First-principles data

* KLaHf2O6 (space group I-42m), -1.5% uniaxial strain along [001]: vdW-DF energy relative to the unstrained cell 2.739 meV/atom, uniaxial stress, positive in tension -4.218 GPa
* aluminum arsenide (AlAs), +4.5% shear strain between [110] and [001]: DFT (PBE) energy relative to the unstrained cell 7.728 meV/atom, shear stress 2.331 GPa
* vanadium disulfide (VS₂) (space group Pa3̄), +2% biaxial strain in the (001) plane, other dimensions held: CHGNet 0.3.0 (machine-learned potential) energy relative to the unstrained cell 10.90 meV/atom, mean in-plane stress, positive in tension 5.052 GPa
* Mg₂ZnO₃ (space group P6̄m2), +1.2% uniaxial strain along [1-100]: DFT (PBE) energy relative to the unstrained cell 0.465 meV/atom, uniaxial stress, positive in tension 1.190 GPa
* Ge3Si5 (space group Amm2), +2% biaxial strain in the (100) plane: SevenNet-0 (machine-learned potential) energy relative to the unstrained cell 7.122 meV/atom, mean in-plane stress, positive in tension 2.583 GPa
* NiSe, sheet, +4% biaxial strain in its plane: SevenNet-0 (machine-learned potential) energy relative to the unstrained cell 5.723 meV/atom, mean in-plane stress, positive in tension 0.639 N/m
* Fe₃CoB₄ (space group Pm), +2% uniaxial strain along [001]: PET-OMat-S (machine-learned potential) energy relative to the unstrained cell 2.425 meV/atom, uniaxial stress, positive in tension 4.873 GPa
* MgGeN2 (space group P3m1), -1% biaxial strain in the (0001) plane: PBE+D3(BJ) energy relative to the unstrained cell 2.588 meV/atom, mean in-plane stress, positive in tension -3.305 GPa
* A15 trivanadium silicide, +1% biaxial strain in the (111) plane, other dimensions held: PET-MAD-S 1.6 (machine-learned potential) energy relative to the unstrained cell 3.215 meV/atom, mean in-plane stress, positive in tension 3.987 GPa
* rock-salt sodium bromide (space group Fm3̄m), -3.6% biaxial strain in the (001) plane, other dimensions held: DFT (PBEsol) (remark: doubtful) energy relative to the unstrained cell 13.63 meV/atom
* carbon (C), sheet, +2% biaxial strain in its plane: DFT (PBEsol) (remark: doubtful: the pseudopotential, basis or grid may have caused an error) energy relative to the unstrained cell 23.79 meV/atom
* Ba₃Ti₂SnO₉ (space group Cmmm), +1.2% uniaxial strain along [100]: r²SCAN+D3(BJ)-ATM energy relative to the unstrained cell 1.665 meV/atom, uniaxial stress, positive in tension 3.375 GPa
* La2TiO5 (space group Pnma), -1% biaxial strain in the (010) plane: DFT (r2SCAN) energy relative to the unstrained cell 1.964 meV/atom, mean in-plane stress, positive in tension -1.812 GPa
* Al₃P₂As (space group P3m1), +1% uniaxial strain along [0001], other dimensions held: GFN1-xTB (tight binding) energy relative to the unstrained cell 0.868 meV/atom, uniaxial stress, positive in tension 1.274 GPa
* Ti₈CN₃ (space group C222), +2% biaxial strain in the (001) plane: GFN1-xTB (tight binding) energy relative to the unstrained cell 8.826 meV/atom, mean in-plane stress, positive in tension 5.202 GPa
* In₂Ga₅As₇ (space group R3m), +2% biaxial strain in the (0001) plane: PET-OMAD-S (machine-learned potential) energy relative to the unstrained cell 7.251 meV/atom, mean in-plane stress, positive in tension 2.361 GPa